Computed values

ZrTi$_{2}$Nb$_{3}$Ni$_{9}$ (P1, No. 1)
functional: DFT-HSE06
remark: doubtful: it includes the strain energy of another functional's geometry
enthalpy of mixing ΔH$_{mix}$ from the Cm end members Ti$_{2}$Nb$_{4}$Ni$_{9}$ and Zr$_{4}$Ti$_{2}$Ni$_{9}$: 8.241 meV/atom